Computed values

[HSE06] 4H-SiC, nearest-neighbor Mg(Si)–V(C) pair, 4H polytype, charge -1, spin 1/2, on the hexagonal site of C and the quasi-cubic site of Si, about Cs symmetry, nucleus: Si with 4 C at 1.88 to 1.89 Å, 3.03 Å from the atom with the most spin, mean of 2 alike: net unpaired spin inside the atomic Voronoi polyhedron = 0.016 electrons, integrated s spin density inside the atomic PAW sphere = 0.003 electrons, p-orbital spin population in the atom's PAW sphere = 0.005 electrons, atomic d spin population ρd (PAW sphere) = 0.003 electrons
[DD-PBE0 on HSE06 geometries] α-quartz SiO2 [#154], nearest-neighbor C(Si)–V(O) pair, charge -1, spin 1/2, about C1 symmetry, nucleus: Si with 3 O at 1.61 to 1.65 Å and 1 C at 1.87 Å, 1.87 Å from the atom with the most spin: net unpaired spin inside the atomic Voronoi polyhedron = 0.040 electrons
[r²SCAN on HSE06 geometries] c-Si, nearest-neighbor Fe(i)–H(i) pair, charge +1, spin 1, about Cs symmetry, nucleus: Si with 1 H at 1.64 Å, 4 Si at 2.36 to 2.55 Å and 1 Fe at 2.44 Å, 2.44 Å from the atom with the most spin: net unpaired spin inside the atomic Voronoi polyhedron = -0.038 electrons
[r²SCAN on HSE06 geometries] beta-Si3N4 [P63/m], Ti on Si's site next to a vacancy of N, charge -3, spin 1, on the N site with 3 Si at a mean 1.74 Å, about Cs symmetry, nucleus: Si with 4 N at 1.65 to 1.76 Å, 3.31 Å from the atom with the most spin, mean of 2 alike (remark: the ground state is unsure): net unpaired spin inside the atomic Voronoi polyhedron = 0.013 electrons
[DD-PBE0 on HSE06 geometries] m-HfO2, Fe(i) defect, charge 0, spin 1, about C1 symmetry, nucleus: Hf with 7 O at 2.09 to 2.25 Å and 1 Fe at 2.62 Å, 2.62 Å from the atom with the most spin: net unpaired spin inside the atomic Voronoi polyhedron = -0.077 electrons